Calculated properties

Compound; Space group; System; lab value; Functional; Remark; Result
beta1-Ni₃Si; -; -; -; DFT-PBEsol; -; "Fermi velocity averaged over the Fermi surface 1.676 10⁵ m/s; direction-averaged ωp 1.835 eV; orientation-averaged ρλ product 24.49 10⁻¹⁶ Ω m²"
CsCl-type CuZr; -; -; -; DFT-PBEsol; -; Fermi velocity averaged over the Fermi surface 2.989 10⁵ m/s
AgNi; P6₃/mmc, #194; -; -; LAK; -; "Fermi velocity averaged over the Fermi surface 4.477 10⁵ m/s; largest local magnetic moment (spin contribution) 0.702 Bohr magnetons"
Al; -; -; -; WC; doubtful; Fermi velocity averaged over the Fermi surface 14.99 10⁵ m/s
EuTe; Fm3̄m, #225; -; ordered moment = 6.94 μB (NaCl type, for Eu, extrapolated to 0 K); SCAN; -; "Fermi velocity averaged over the Fermi surface 1.752 10⁵ m/s; largest local magnetic moment (spin contribution) 6.643 Bohr magnetons"
La₃Mg; Pm3̄m, #221; -; -; DFT-PBE; doubtful; Fermi velocity averaged over the Fermi surface 3.498 10⁵ m/s
Se; Pbam, #55; -; -; r2SCAN+D3(BJ); doubtful; Fermi velocity averaged over the Fermi surface 12.06 10⁵ m/s
GaAuOTe; R3m, #160; at 2 GPa; -; PBE+D4; doubtful; Fermi velocity averaged over the Fermi surface 8.778 10⁵ m/s
VZrN₂; P6̄m2, #187; on the lattice of ZrTiN2; -; DFT-PBE; doubtful; Fermi velocity averaged over the Fermi surface 2.769 10⁵ m/s
Fe2PBr; R-3m; at 9 GPa; -; DFT (LDA); -; "Fermi velocity averaged over the Fermi surface 1.805 10⁵ m/s; largest local magnetic moment (spin contribution) 0.901 Bohr magnetons"
AuSbS2; C2/m; -; -; DFT-PBE; doubtful; Fermi velocity averaged over the Fermi surface 7.899 10⁵ m/s
B2 PdCu; Pm-3m; -; -; DFT-PBEsol; -; Fermi velocity averaged over the Fermi surface 3.713 10⁵ m/s
TiS; P6̄m2, #187; -; -; DFT-PBEsol; -; "Fermi velocity averaged over the Fermi surface 2.505 10⁵ m/s; total-energy difference E − E_R3̄m -151.3 meV atom⁻¹"
Cu₂Se; F4̄3m, #216; -; -; DFT-PBEsol; -; Fermi velocity averaged over the Fermi surface 3.231 10⁵ m/s
Al₂W; Fm3̄m, #225; on the lattice of TaAl2; -; RPBE; -; Fermi velocity averaged over the Fermi surface 3.465 10⁵ m/s
ZnSiAs₂; P4/mmm, #123; -; -; DFT (r2SCAN); doubtful; Fermi velocity averaged over the Fermi surface 10.29 10⁵ m/s
hcp Ir; -; +3% biaxial strain in the (11-20) plane; -; WC; doubtful; Fermi velocity averaged over the Fermi surface 4.977 10⁵ m/s
TiNbRu2; Fm-3m; at 10 GPa; -; DFT (r2SCAN); -; Fermi velocity averaged over the Fermi surface 3.761 10⁵ m/s
TlCdAg₂; Pmm2, #25; -3% uniaxial strain along [100]; -; DFT-PBEsol; doubtful; Fermi velocity averaged over the Fermi surface 9.362 10⁵ m/s
NaCl-type AgF; -; -; -; DFT-PBE; -; Fermi velocity averaged over the Fermi surface 2.015 10⁵ m/s
AlKTe₂; P3m1, #156; on the lattice of AgAlTe2; -; BLYP; -; Fermi velocity averaged over the Fermi surface 1.596 10⁵ m/s
InCuAgPd; P3m1, #156; -; -; DFT-PBE; doubtful; Fermi velocity averaged over the Fermi surface 7.515 10⁵ m/s
NiSe; P4₂/mmc, #131; +3% uniaxial strain along [001], other dimensions held; -; LDA+SOC; -; Fermi velocity averaged over the Fermi surface 1.825 10⁵ m/s
WHfSbP; Imm2, #44; +2.4% biaxial strain in the (001) plane; -; DFT (r2SCAN); doubtful; Fermi velocity averaged over the Fermi surface 3.653 10⁵ m/s